Q: What does DFT-PBEsol give for HgPbCl6 (space group R-3) (remark: doubtful: two programs disagree under PBEsol)?
A: The direction-averaged hole mass mh (harmonic mean) is 1.977 m0.

Q: What does DFT-PBEsol give for Rb2MoOBr5 (space group I4mm)?
A: The direction-averaged hole mass mh (harmonic mean) is 1.895 m0 and the largest on-site spin moment is 0.438 Bohr magnetons.

Task: estimate the SG4 result for RbAlS2 (space group Ama2) (remark: doubtful).
Answer: direction-averaged hole mass mh (harmonic mean) 2.344 m0

Task: estimate the mBJ result for TiSiC2 (space group P-4m2).
Answer: direction-averaged hole mass mh (harmonic mean) 1.408 m0

Task: estimate the DFT-PBEsol result for Zn6S3Se2Te (space group P31m).
Answer: direction-averaged hole mass mh (harmonic mean) 0.298 m0, VRH shear modulus G 29.52 GPa, isotropic Young's modulus in the Voigt–Reuss–Hill (VRH) scheme 77.22 GPa, elastic modulus C11 108.2 GPa and elastic modulus C12 49.78 GPa

Q: What does DFT (LDA) give for K3SbS3 (space group R3m)?
A: The direction-averaged hole mass mh (harmonic mean) is 1.367 m0.

Task: estimate the DFT-PBEsol result for Pb2AlTaO6 (space group Fm-3m).
Answer: direction-averaged hole mass mh (harmonic mean) 0.430 m0, VRH shear modulus G 97.83 GPa, isotropic Young's modulus in the Voigt–Reuss–Hill (VRH) scheme 250.2 GPa, elastic modulus C11 297.9 GPa, elastic modulus C12 133.8 GPa and elastic modulus C44 110.1 GPa

Q: What does DFT-PBEsol give for Be2Cd2STe3 (space group Pmm2)?
A: The direction-averaged hole mass mh (harmonic mean) is 0.263 m0, the VRH shear modulus G is 22.17 GPa, the isotropic Young's modulus in the Voigt–Reuss–Hill (VRH) scheme is 58.60 GPa, the polycrystalline Poisson's ratio ν (Hill average) is 0.322 and the longitudinal sound speed in the polycrystalline material is 3.958 km/s.

Task: estimate the DFT (LDA) result for half-Heusler NbIrSn (remark: doubtful).
Answer: direction-averaged hole mass mh (harmonic mean) 0.374 m0

Q: What does vdW-DF3-opt2 give for Ca4SiGeO8 (space group F222)?
A: The direction-averaged hole mass mh (harmonic mean) is 1.711 m0.

Q: What does DFT (LDA) give for TePI (space group P3m1)?
A: The direction-averaged hole mass mh (harmonic mean) is 0.343 m0, the VRH shear modulus G is 20.17 GPa, the isotropic Young's modulus in the Voigt–Reuss–Hill (VRH) scheme is 50.00 GPa, the elastic modulus C11 is 87.61 GPa and the elastic modulus C12 is 21.81 GPa.

Task: estimate the r2SCAN+D3(BJ)-ATM result for Ca3Ta2O8 (space group C2/m).
Answer: direction-averaged hole mass mh (harmonic mean) 2.522 m0

Q: What does PBEsol+D3(BJ) give for AgHgPTe4 (space group Pc)?
A: The direction-averaged hole mass mh (harmonic mean) is 0.149 m0.

Task: estimate the hybrid DFT (HSE06) result for MgZn2SeTeS (space group Cm) (remark: doubtful).
Answer: direction-averaged hole mass mh (harmonic mean) 0.388 m0

Task: estimate the DFT (LDA) result for CdZn4O5 (space group I-4m2) (remark: doubtful: the gap is so narrow that the bands may be inverted).
Answer: direction-averaged hole mass mh (harmonic mean) 0.208 m0

Task: estimate the DFT (r2SCAN) result for NaCuGaBO4 (space group I-4) (remark: doubtful).
Answer: direction-averaged hole mass mh (harmonic mean) 7.112 m0

Task: estimate the DFT-PBEsol result for CsLu2F7 (space group Cmmm) (remark: doubtful: two programs disagree under PBEsol).
Answer: direction-averaged hole mass mh (harmonic mean) 3.463 m0

Q: What does DFT-PBEsol give for In5AlAs3P3 (space group P3m1) (remark: doubtful: the gap is so narrow that the bands may be inverted)?
A: The direction-averaged hole mass mh (harmonic mean) is 0.061 m0.

Q: What does DFT (r2SCAN) give for Ba2ZnH6 (space group P-3m1)?
A: The direction-averaged hole mass mh (harmonic mean) is 0.579 m0.

Q: What does r2SCAN+D3(BJ)-ATM give for NaHfZrN3 (space group C2/m) (remark: doubtful)?
A: The direction-averaged hole mass mh (harmonic mean) is 0.492 m0.

Q: What does DFT (r2SCAN) give for HfWO5 (space group Amm2) (remark: doubtful: the gap is so narrow that the bands may be inverted)?
A: The direction-averaged hole mass mh (harmonic mean) is 2.843 m0.

Task: estimate the optB88-vdW result for K4CdAs2 (space group R-3m) (external pressure of 4 GPa).
Answer: direction-averaged hole mass mh (harmonic mean) 2.026 m0

Q: What does DFT (r2SCAN) give for Ga2AlBSb4 (space group I-42m)?
A: The direction-averaged hole mass mh (harmonic mean) is 0.128 m0.

Task: estimate the DFT (LDA) result for Pb2ZnO2BrCl (space group Cm).
Answer: direction-averaged hole mass mh (harmonic mean) 0.863 m0, VRH shear modulus G 20.06 GPa, isotropic Young's modulus in the Voigt–Reuss–Hill (VRH) scheme 52.40 GPa, highest zone-center phonon frequency of the computed cell 569.5 cm⁻¹, mixing enthalpy with respect to C2/m Pb2ZnO2Br2 and C2/m Pb2ZnO2Cl2 2.294 meV atom⁻¹ and polycrystalline Poisson's ratio ν (Hill average) 0.306

Task: estimate the DFT-PBEsol result for CsKO (space group R3m) (remark: doubtful).
Answer: direction-averaged hole mass mh (harmonic mean) 4.022 m0

Q: What does rVV10 give for Sb4Se4Br3Cl (space group P3m1)?
A: The direction-averaged hole mass mh (harmonic mean) is 0.652 m0, the VRH shear modulus G is 14.06 GPa, the isotropic Young's modulus in the Voigt–Reuss–Hill (VRH) scheme is 36.02 GPa, the elastic modulus C11 is 61.40 GPa, the elastic modulus C12 is 20.52 GPa and the elastic modulus C13 is 15.76 GPa.

Q: What does DFT (r2SCAN) give for NaGaGeSeS3 (space group P1)?
A: The direction-averaged hole mass mh (harmonic mean) is 0.845 m0, the highest zone-center phonon frequency of the computed cell is 393.7 cm⁻¹ and the mixing enthalpy with respect to I-4 NaGaGeS4 and I-4 NaGaGeSe4 is 0.095 meV atom⁻¹.

Q: What does mTASK give for GaSbO4 (space group P21/c)?
A: The direction-averaged hole mass mh (harmonic mean) is 1.404 m0.

Q: What does DFT-PBEsol give for TiSi2C3 (space group P3m1)?
A: The direction-averaged hole mass mh (harmonic mean) is 0.748 m0, the VRH shear modulus G is 80.89 GPa, the isotropic Young's modulus in the Voigt–Reuss–Hill (VRH) scheme is 213.8 GPa, the elastic modulus C11 is 389.7 GPa and the elastic modulus C12 is 113.3 GPa.

Q: What does r2SCAN+D3(BJ) give for Hf2SnS2Se4 (space group P3m1)?
A: The direction-averaged hole mass mh (harmonic mean) is 0.293 m0.

Q: What does AK13 give for Y3BiO7 (space group Cmcm)?
A: The direction-averaged hole mass mh (harmonic mean) is 1.778 m0.

Task: estimate the r2SCAN+D3(BJ) result for LaFI2 (space group P63/mmc).
Answer: direction-averaged hole mass mh (harmonic mean) 0.797 m0